Computed values

With r²SCAN on HSE06 geometries, we obtain for H<sub>i</sub>–O<sub>i</sub> in cubic Y<sub>2</sub>O<sub>3</sub> (charge 0, spin 1/2, about C1 symmetry, nucleus: Y with 7 O at 2.25 to 2.36 Å, 2.25 Å from the atom with the most spin) (remark: this charge is never the stable one; the isotropic part lacks core polarization) a ⁸⁹Y Fermi contact coupling a<sub>iso</sub> of 7.13 MHz and an Y-89 axial HFCC b (A∥ = a<sub>iso</sub> + 2b) of -0.62 MHz.
With DD-PBE0 on HSE06 geometries, we obtain for Y<sub>Al</sub>–Y<sub>Al</sub> in sapphire (Al<sub>2</sub>O<sub>3</sub>) (charge -1, spin 1/2, about C1 symmetry, nucleus: Y with 7 O at 2.08 to 3.05 Å, part of the defect and with the most spin) (remark: hardly checked against measurements for such a metal; the orbital term is left out, and may be large; the isotropic part lacks core polarization) a ⁸⁹Y Fermi contact coupling a<sub>iso</sub> of -84.3 MHz and an Y-89 axial HFCC b (A∥ = a<sub>iso</sub> + 2b) of -7.60 MHz.
Calculations on N<sub>O</sub>–Y<sub>Zr</sub> in ordered Hf<sub>0.5</sub>Zr<sub>0.5</sub>O<sub>2</sub> in Pc (polar orthorhombic phase, Hf and Zr in alternate (001) planes, charge +1, spin 1/2, on the O site with 2 Hf and 1 Zr at a mean 2.11 Å, about C1 symmetry, nucleus: Y with 7 O at 2.15 to 3.02 Å and 1 N at 2.62 Å, part of the defect, 2.62 Å from the atom with the most spin) with HSE06 hybrid DFT (remark: the isotropic part lacks core polarization) yield a ⁸⁹Y Fermi contact coupling a<sub>iso</sub> of -15.8 MHz and an Y-89 axial HFCC b (A∥ = a<sub>iso</sub> + 2b) of -2.89 MHz.
Calculations on Y<sub>Zr</sub>–H<sub>i</sub> in monoclinic ZrO<sub>2</sub> in P2<sub>1</sub>/c (charge +1, spin 1/2, about C1 symmetry, nucleus: Y with 7 O at 2.16 to 2.47 Å, part of the defect, 2.47 Å from the atom with the most spin) with r²SCAN on HSE06 geometries (remark: a lower, rearranged state exists; the isotropic part lacks core polarization) yield a ⁸⁹Y Fermi contact coupling a<sub>iso</sub> of -0.12 MHz and an Y-89 axial HFCC b (A∥ = a<sub>iso</sub> + 2b) of -2.04 MHz.